| Formula | Case | Theory | Remark | Result |
|---|---|---|---|---|
| missing oxygen atom in a low-density amorphous InGaZnO<sub>4</sub> network of 4.75 g/cm³ | structure 4, 168 atoms per cell | HISS + transition-state theory with r²SCAN prefactors | a learned potential made the glass; not checked against measurements; corrected for the glass's own relaxation | defect diffusivity at 100 °C in charge state +2, as log10(D in cm²/s) -22.4; defect diffusivity at 200 °C in charge state +2, as log10(D in cm²/s) -18.0; defect diffusivity at 300 °C in charge state +2, as log10(D in cm²/s) -15.1; defect diffusivity at 400 °C in charge state +2, as log10(D in cm²/s) -13.1 |
| amorphous SiO2 | reaction Si-O + H2 → Si-H + H-O of one molecule with one Si-O bond, at the bond with the lowest transition state found | r²SCAN on r²SCAN+rVV10 geometries | barely checked against measurements; a learned potential made the glass; probably about 0.2 eV too low, to judge by coupled cluster on molecules | activation energy relative to the molecule's lowest-energy state next to the bond 1.88 eV |